First-principles data

At the r2SCAN+U level, the (10-1) face of Ba3HgMn4S8O32 [P1] shows a surface energy per unit area of 0.5 J/m^2. According to r2SCAN meta-GGA, the (100) face of In3AsSe3 [Cm] (remark: may be polar) has a surface energy per unit area of 0.5 J/m^2. According to r2SCAN meta-GGA, the (0001) face of Al3C [R-3m] has a surface energy per unit area of 1.6 J/m^2. At the r2SCAN meta-GGA level, the (10-13) face of hexagonal zirconium monophosphide [P63/mmc] shows a surface energy per unit area of 1.7 J/m^2. At the r2SCAN+rVV10 level, the (011) face of VCuK2Te4 [Fddd] shows a surface energy per unit area of 0.2 J/m^2. According to r2SCAN+rVV10, the (230) face of Cd4Se3S [Pmn21] has a surface energy per unit area of 0.5 J/m^2. At the r2SCAN+rVV10 level, the (110) face of GaSr4NaAs2Te3 [Cccm] (remark: may be polar) shows a surface energy per unit area of 0.6 J/m^2. At the r2SCAN meta-GGA level, the (100) face of aluminium antimonate [I41md] shows a surface energy per unit area of 1.4 J/m^2. According to r2SCAN+rVV10, the (010) surface of Mg2In12Sn10PTe23 [Imm2] has a surface energy per unit area of 0.4 J/m^2. According to r2SCAN meta-GGA, the (0001) face of Zn3CuIrLi [P3m1] has a surface energy per unit area of 1.2 J/m^2. At the r2SCAN meta-GGA level, the (0001) face of Ir2ReMo2B3 [R3m] shows a surface energy per unit area of 2.0 J/m^2. At the r2SCAN+rVV10 level, the (213) face of chalcopyrite-type CuPN2 (remark: may be polar) shows a surface energy per unit area of 1.9 J/m^2.